DFT results

Formula, Symmetry, System, Method, Density of states within about 0.4 eV of the Fermi level [states/eV per atom]
tantalum tungsten molybdenum nitride TaWMo2N4, "C2, no. 5", "neutral W-on-Mo antisite defect (WMo) (site 2 of 2), 24-atom supercell", r²SCAN+SOC, 0.493